DFT results

Formula  Theory  Remark  Reaction enthalpy at 298 K [eV]
reaction 1/2 AlH3(N(CH3)3)(g) + 1/2 [IrCl3]2(g) → Ir(s) + 1/2 AlCl3(g) + 1/2 N(CH3)3(g) + 3/2 HCl(g)  ωB97M-V with measured sublimation enthalpies  this method missed its lab check  -3.99
reaction TaBr5(g) + Si2Cl6(g) + 11/2 H2(g) → TaSi2(s) + 5 HBr(g) + 6 HCl(g)  ωB97M(2) with measured sublimation enthalpies and rev-vdW-DF2's formation energy of the solid  the same calculation in ωB97M-V missed its lab check  6.57